DFT results

compound	symmetry	method	remark	result
monoclinic Cu4Cd2SiGeS8	Pm, No. 6	SevenNet-l3i5 (machine-learned potential)	-	V/N 19.9 Å^3/atom
rhombohedral VSn	R-3m, No. 166	WC	doubtful: it includes the strain energy of another functional's geometry	total energy with respect to the P6/mmm structure 366.5 meV per atom